rev-vdW-DF2 run on CuSnO2 in P4mm, two-dimensional (2D) nanosheet, 2 layers (remark: doubtful) finished: work function φ = 5.29 eV
PBEsol run on anti-Ruddlesden-Popper Sr4Sb2O(100) in I4/mmm, 12.3 Å film finished: work function φ = 2.97 eV
PBEsol run on B27 titanium monosilicide(001), 7.4 Å film finished: work function φ = 4.12 eV
PBEsol run on orthorhombic PdSn(010), 7.9 Å film finished: work function φ = 4.44 eV
PBE run on PtPd, film, in (100) orientation,, about 9 Å thick ({111} on the underlying cubic axes), with Co for the outermost Pd finished: work function φ = 5.28 eV
vdW-DF2 run on Cu2Sb-type manganese aluminum germanide(100), 5.8 Å film finished: work function φ = 4.47 eV
PBE run on rock-salt TiN in Fm-3m, (110) surface, 5.9 Å film finished: work function φ = 3.26 eV [experiment: TiN (Fm-3m): work function = 3.74 eV (approximate value)]
AM05 run on Cr2TiS4(001) in C2/m, 5.3 Å film finished: work function φ = 4.74 eV
PBE run on BaTaS3(10-10) in P63/mmc, 5.9 Å film finished: work function φ = 2.83 eV
LDA run on Hf3Si2(100) in P4/mbm, 10.5 Å film finished: work function φ = 4.06 eV
PBE run on B20 nickel monosilicide(110), 9.6 Å film finished: work function φ = 4.73 eV [experiment: NiSi (Pnma): work function = 4.82 eV]
PBE run on Sr2N (strontium subnitride) in R-3m, (11-20) facet, 9.6 Å film finished: work function φ = 2.26 eV